Simulation summary

tetragonal B2CNi2Sc(100) surface [#139], 10.0 Å thick film by vdW-DF3-opt2 → E_vac − EF 4.7 eV
orthorhombic B2CoFe4Si [#69], P-on-B substitution, 1 of 8 replaced by DFT-HSE06 (remark: doubtful: it includes the strain energy of another functional's geometry) → substitution energy -0.1 eV
HfZr5C4 [C2/m], (100) surface, 20.8 Å film by DFT-PBEsol → computed energy gap 0.0 eV
tetragonal HfO2 [#137], W-on-Hf substitution, 25% W doping by WC → net spin magnetic moment per cell 2 μB, largest local spin magnetic moment μ_spin 1.417 μB
monoclinic IrPSb(010) surface [#14], 12.3 Å thick film by DFT-r2SCAN → average nearest-neighbor distance 2.392 Å, slab thickness between the outermost nuclei 11.06 Å, minimum atomic pair distance r_min 2.220 Å
monoclinic Al2S2Se [#12] by SevenNet-l3i5+D3(BJ) (machine-learned potential) → arithmetic mean of the Voigt and Reuss shear moduli 18.77 GPa, Hill-averaged Young's modulus 47.01 GPa, ν (Hill average) 0.252
rhombohedral Ba2NiZn [#160] by WC → computed energy gap 0.0 eV
trigonal Cs2H6MnNa(11-20) surface [#164], 9.3 Å thick film by DFT-r2SCAN → γ_surf 0.3 J/m2
orthorhombic B2Cr2Ni [#71], Co-on-Ni substitution, 1 of 7 replaced by r2SCAN+rVV10 → density of states within about 0.4 eV of the Fermi energy 0.593 states/eV per atom
tetragonal B2V3(100) surface [#127], 5.7 Å thick film by DFT-PBEsol → γ_surf 4.3 J/m2
AgCuGa4 [P4/mmm], (101) surface, 13.7 Å film by EV93 → density of states within about 0.2 eV of the Fermi energy 0.351 states/eV per atom
monoclinic Co2Fe7HfZr2 [#5] by DFT-r2SCAN → V/N 14 Å³ per atom
SrRh2As2 [I4/mmm], (101) surface, 11.4 Å film by DFT-HSE06 → E_vac − EF 4.3 eV
tetragonal AlNbTiW(110) surface [#99], 6.9 Å thick film by rev-vdW-DF2 (remark: doubtful: it includes the strain energy of another functional's geometry) → γ_surf 2.5 J/m2
orthorhombic CdMgS3Zn [#44] by DFT-r2SCAN → E_form -1.1 eV per atom
monoclinic Cu2HgSSe3Sn [#8], As-on-Se substitution (site 1 of 2), 1 of 12 replaced by r2SCAN+rVV10 (remark: doubtful: it includes the strain energy of another functional's geometry) → substitution energy 0.8 eV
Mo2SSe2Te [C2/m], sheet, 2 layers by PET-MAD-S 1.6+D3(BJ) (machine-learned potential) → energy of cleavage 0.5 J/m2
tetragonal Au4Ca2Ga3Sn [#115], neutral Sn-on-Ga antisite (4-fold site), periodic cell with 30 atoms by DFT-r2SCAN → mean outward NN displacement Δr around the defect 0.177 Å, largest host-atom relaxation distance 0.199 Å
orthorhombic BPt2Rh(100) surface [#59], 8.3 Å thick film by WC (remark: doubtful: it includes the strain energy of another functional's geometry) → γ_surf 2.1 J/m2
Sc4ZrCu [P4/mmm], neutral Sc-on-Zr antisite, 24-atom cell by r2SCAN+rVV10 → density of states within about 0.4 eV of the Fermi energy 1.257 states/eV per atom
hexagonal BaCu2Mg(10-10) surface [#194], 7.8 Å thick film by SOGGA (remark: doubtful) → density of states within about 0.2 eV of the Fermi energy 0.503 states/eV per atom
tetragonal AlAs3B2(100) surface [#119], 5.3 Å thick film by DFT (LDA) (remark: doubtful: it includes the strain energy of another functional's geometry) → γ_surf 1.2 J/m2
monoclinic Cu2La5Ni5 [#12], Ca-on-La substitution (11-fold site), 1 of 15 replaced by DFT-HSE06 → density of states within about 0.4 eV of the Fermi energy 0.524 states/eV per atom
monoclinic Hf2N6ScZr3 [#12] by DFT-PBEsol → density of states within about 0.4 eV of the Fermi energy 0.278 states/eV per atom, arithmetic mean of the Voigt and Reuss shear moduli 166.2 GPa, Hill-averaged Young's modulus 412.3 GPa, ν (Hill average) 0.241, longitudinal acoustic velocity (polycrystalline average) 7.307 km s⁻¹, polycrystalline shear wave velocity 4.271 km s⁻¹